Calculated properties

r2SCAN run on ordered Sc0.5In0.5N(11-20) slab (space group #156), slab thickness = 5.3 Å finished: electron affinity = 3.34 eV